Computed values

Crystal & Case & Functional & Remark & Infrared intensity (per cell, field normal to the surface) [km/mol] \\
\hline
H-covered Si(110) surface & band of the bend of GeH bonded to Ge and two Si (4 modes per cell) at the reacting site before the step H* + H* → H2(g) (at two bonded surface atoms (Ge-H and Ge-H)), 1.3 nm² surface cell & rev-vdW-DF2 & not checked against measurements & 2.3 \\
(101) surface of α-cristobalite SiO$_2$ with 4.9 Q³ silanols/nm² & band of the bend of OH bonded to Si (the 2nd highest in wavenumber of 3 such; one mode per cell) at the reacting site after the step O-H* + Si(nPr)(OMe)3 → O-Si(nPr)(OMe)2* + MeOH, 1.6 nm² surface cell & rev-vdW-DF2 & not checked against measurements; the product may have lower forms & 2.3 \\